Calculated properties

[LDA] Ba3 Nb2 O8 (R-3m, no. 166), same cell size and shape as Sr3Nb2O8: computed VBM–CBM gap = 4.6 eV